Task: estimate the harmonic transition-state theory on RPBE//rev-vdW-DF2 result for the decomposition of surface-bound N2H4 to surface-bound NH2NH and H on Ru(0001) with 2.9 coadsorbed CH2CHCH2 per nm² (surface cell area 1.02 nm²).
Answer: log10 k_fwd (s⁻¹) at 200 °C 7.2, log10 k_fwd (s⁻¹) at 300 °C 8.3, log10 k_fwd (s⁻¹) at 400 °C 9.0 and common logarithm of the rate constant of the back reaction in s⁻¹ per site, at 300 °C and unit coverages 1.7

Task: estimate the harmonic transition-state theory on r2SCAN+rVV10//rev-vdW-DF2 result for splitting of CHCCCO* into co-products CHCC* and CO* on the (100) face of iridium (remark: the same calculation in rev-vdW-DF2 missed its lab check on barriers).
Answer: log10 k_fwd (s⁻¹) at 200 °C 8.9, log10 k_fwd (s⁻¹) at 300 °C 9.7, log10 k_fwd (s⁻¹) at 400 °C 10.3 and common logarithm of the rate constant of the back reaction in s⁻¹ per site, at 300 °C and unit coverages 2.1

Q: What does harmonic transition-state theory on r2SCAN+rVV10//rev-vdW-DF2 give for the reaction SiH4* → SiH3* + H* on Mo(110) precovered with 2.3 (Cp) per nm² (1.75 nm² cell) (remark: the same calculation in rev-vdW-DF2 missed its lab check on clean surfaces' barriers; an adsorbed state may be short-lived; it may split as it lands)?
A: The log10 k_fwd (s⁻¹) at 200 °C is 12.8, the log10 k_fwd (s⁻¹) at 300 °C is 12.9 and the log10 k_fwd (s⁻¹) at 400 °C is 12.9.

Task: estimate the harmonic transition-state theory on optB88-vdW//rev-vdW-DF2 result for the reaction Co(iPr-dad)2* → Co(iPr-dad)* + iPr-dad* on Co/Si-terminated CoSi(100) precovered with 20.5 Co per nm² (1.56 nm² cell, iPr-dad: 1,4-diisopropyl-1,4-diazabutadiene) (remark: the same calculation in rev-vdW-DF2 missed its lab check on clean surfaces' barriers; the barrier may be far too high, as the path may not begin at the reactant's lowest pose; the surface itself rearranges; DFT didn't follow the whole path; may be too fast, as any rise to the separated fragments isn't counted).
Answer: log10 k_fwd (s⁻¹) at 200 °C -17.5, log10 k_fwd (s⁻¹) at 300 °C -12.2, log10 k_fwd (s⁻¹) at 400 °C -8.5 and log10 of the reactive sticking coefficient at 300 °C 0.0

Task: estimate the harmonic transition-state theory on optB88-vdW//rev-vdW-DF2 result for the reaction Ru(C6H6)(chd)* → Ru(cyclo[CH2CHCHCHCHCH])(C6H6)* + H* on Al-terminated RuAl(100) precovered with 4.3 C2H5 per nm² (1.61 nm² cell, chd: 1,3-cyclohexadiene) (remark: the same calculation in rev-vdW-DF2 missed its lab check on clean surfaces' barriers; may be too fast, as any rise to the separated fragments isn't counted).
Answer: log10 k_fwd (s⁻¹) at 200 °C 2.4, log10 k_fwd (s⁻¹) at 300 °C 4.2, log10 k_fwd (s⁻¹) at 400 °C 5.4 and decadic logarithm of the reactive sticking coefficient at 300 °C in the absence of blocking by the layer -7.3

Task: estimate the harmonic transition-state theory on r2SCAN+rVV10//rev-vdW-DF2 result for the reaction Ni(iPr-amd)2* → Ni(iPr-amd)* + iPr-amd* on Ni/Si-terminated NiSi(111) precovered with 3.9 Cl per nm² (1.54 nm² cell, iPr-amd: N,N'-diisopropylacetamidinate) (remark: the same calculation in rev-vdW-DF2 missed its lab check on clean surfaces' barriers; the surface itself rearranges; the layer rearranges into a higher form than its reference, and a lower one may exist; an adsorbed state may be short-lived; the saddle has no imaginary mode on a rigid slab; the search may have missed a lower arrangement of the layer; may be too fast, as any rise to the separated fragments isn't counted).
Answer: log10 k_fwd (s⁻¹) at 200 °C 5.3, log10 k_fwd (s⁻¹) at 300 °C 6.3 and log10 k_fwd (s⁻¹) at 400 °C 6.9

Task: estimate the harmonic transition-state theory on r2SCAN+rVV10//rev-vdW-DF2 result for the reaction Ti(CH3)2(NH3)Cp2* → Ti(CH3)2Cp2* + NH3* on N/Ti-terminated TiN(100) (remark: the same calculation in rev-vdW-DF2 missed its lab check on barriers).
Answer: log10 k_fwd (s⁻¹) at 200 °C 5.5, log10 k_fwd (s⁻¹) at 300 °C 6.8, log10 k_fwd (s⁻¹) at 400 °C 7.7 and common logarithm of the rate constant of the back reaction in s⁻¹ per site, at 300 °C and unit coverages 0.4

Q: What does harmonic transition-state theory on optB88-vdW//rev-vdW-DF2 give for the reaction ZrCp2Cl2* → ZrCp2Cl* + Cl* on Al-terminated D023-ZrAl3(110) (remark: the same calculation in rev-vdW-DF2 missed its lab check on barriers; the barrier may be too low, as DFT didn't follow the whole path)?
A: The log10 k_fwd (s⁻¹) at 200 °C is 7.3, the log10 k_fwd (s⁻¹) at 300 °C is 8.1, the log10 k_fwd (s⁻¹) at 400 °C is 8.6, the common logarithm of the rate constant of the back reaction in s⁻¹ per site, at 300 °C and unit coverages is 3.7 and the log10 of the reactive sticking coefficient at 300 °C is -0.4.

Task: estimate the harmonic transition-state theory on rev-vdW-DF2 result for the decomposition of surface-bound HCOOH to surface-bound HCOO and hydrogen adatom on Pt(111) (remark: this method missed its lab check on barriers).
Answer: log10 k_fwd (s⁻¹) at 200 °C 8.2, log10 k_fwd (s⁻¹) at 300 °C 8.9, log10 k_fwd (s⁻¹) at 400 °C 9.5, common logarithm of the rate constant of the back reaction in s⁻¹ per site, at 300 °C and unit coverages 7.8 and log10 of the reactive sticking coefficient at 300 °C -2.3

Q: What does harmonic transition-state theory on optB88-vdW//rev-vdW-DF2 give for CHCHC* → C2H2* + C* on Al-terminated NiAl(100) (remark: the same calculation in rev-vdW-DF2 missed its lab check on barriers)?
A: The log10 k_fwd (s⁻¹) at 200 °C is 3.0, the log10 k_fwd (s⁻¹) at 300 °C is 4.7, the log10 k_fwd (s⁻¹) at 400 °C is 5.9 and the common logarithm of the rate constant of the back reaction in s⁻¹ per site, at 300 °C and unit coverages is -3.5.

Task: estimate the harmonic transition-state theory on RPBE//rev-vdW-DF2 result for the decomposition of surface-bound CF3C(O)O to surface-bound CF2C(O)O and fluorine adatom on Rh(100).
Answer: log10 k_fwd (s⁻¹) at 200 °C -3.7, log10 k_fwd (s⁻¹) at 300 °C -0.8, log10 k_fwd (s⁻¹) at 400 °C 1.2 and common logarithm of the rate constant of the back reaction in s⁻¹ per site, at 300 °C and unit coverages 2.8

Q: What does harmonic transition-state theory on optB88-vdW//rev-vdW-DF2 give for CH3N* → CH3* + N* on the Al-terminated Ni2Al3(10-11) surface (remark: the same calculation in rev-vdW-DF2 missed its lab check on barriers)?
A: The log10 k_fwd (s⁻¹) at 200 °C is -0.6, the log10 k_fwd (s⁻¹) at 300 °C is 2.1, the log10 k_fwd (s⁻¹) at 400 °C is 3.9 and the common logarithm of the rate constant of the back reaction in s⁻¹ per site, at 300 °C and unit coverages is -10.2.

Q: What does harmonic transition-state theory on rev-vdW-DF2 give for the reaction Sc(acac)3* → Sc(acac)2* + acac* on Al/Sc-terminated Al3Sc(111) precovered with 15.3 Al per nm² (2.03 nm² cell, acac: acetylacetonate) (remark: this method missed its lab check on clean surfaces' barriers; the surface itself rearranges; an adsorbed state may be short-lived; the barrier may be far too high, as the path may not begin at the reactant's lowest pose; DFT didn't follow the whole path; may be too fast, as any rise to the separated fragments isn't counted)?
A: The log10 k_fwd (s⁻¹) at 200 °C is 7.3, the log10 k_fwd (s⁻¹) at 300 °C is 8.5 and the log10 k_fwd (s⁻¹) at 400 °C is 9.3.

Task: estimate the harmonic transition-state theory on r2SCAN+rVV10//rev-vdW-DF2 result for the reaction Hf(cyclo[C(CH2)CHCHCHCH])(MeCp)* → Hf(MeCp)* + cyclo[C(CH2)CHCHCHCH]* on Hf/N-terminated HfN(100) (remark: the same calculation in rev-vdW-DF2 missed its lab check on barriers; an adsorbate's ring lies on the surface, and has nearly left its metal; the barrier may be far too high, as the path may not begin at the reactant's lowest pose; DFT didn't follow the whole path).
Answer: log10 k_fwd (s⁻¹) at 200 °C -4.0, log10 k_fwd (s⁻¹) at 300 °C -1.0 and log10 k_fwd (s⁻¹) at 400 °C 1.1

Q: What does harmonic transition-state theory on optB88-vdW//rev-vdW-DF2 give for SiH4* + Cl* ⟶ SiH3* + HCl* over the Si-terminated tetragonal-phase MoSi2(112) slab precovered with 4.8 Cl atoms per nm² (surface cell area 1.24 nm²) (remark: the same calculation in rev-vdW-DF2 missed its lab check on clean surfaces' barriers; the surface itself rearranges; the layer rearranges into a higher form than its reference, and a lower one may exist)?
A: The base-10 logarithm of the per-site forward rate constant in s⁻¹ at 200 °C and unit coverages is -3.0, the base-10 logarithm of the per-site forward rate constant in s⁻¹ at 300 °C and unit coverages is -0.4, the base-10 logarithm of the per-site forward rate constant in s⁻¹ at 400 °C and unit coverages is 1.5 and the common logarithm of the rate constant of the back reaction in s⁻¹ per site, at 300 °C and unit coverages is 5.0.

Q: What does harmonic transition-state theory on RPBE//rev-vdW-DF2 give for CH3NCCH(ads) → CH2NCCH(ads) + H(ads) on Al/Cu-terminated θ-CuAl2(101)?
A: The log10 k_fwd (s⁻¹) at 200 °C is 2.8, the log10 k_fwd (s⁻¹) at 300 °C is 4.6, the log10 k_fwd (s⁻¹) at 400 °C is 5.8 and the common logarithm of the rate constant of the back reaction in s⁻¹ per site, at 300 °C and unit coverages is 7.4.